DFT (r2SCAN) run on Sc2RhGa5 (I4/mmm) finished: perceptual lightness L* = 81, CIELAB a* = 1, CIELAB b* = 4, chroma C* = 4
DFT (r2SCAN) run on In6SbO12 (R-3) finished: second-order elastic constant C15 = -6.1 GPa
DFT (r2SCAN) run on Hf2Ta2Ir (I4/mmm) finished: V/N = 18.4 A^3/atom
DFT (r2SCAN) run on PaPdSi (P3m1) finished: unscreened plasma energy of the conduction electrons = 2.70 eV, lowest unscreened intraband plasma energy over electric-field directions = 2.03 eV, energy of the lowest plasmon mode = 7.90 eV, quasi-static Q_LSPR (−ε_1/ε_2) at 633 nm = 0.05, α_s (opaque sample) = 45 %, light transmittance τ_v of a 10 nm layer = 25 %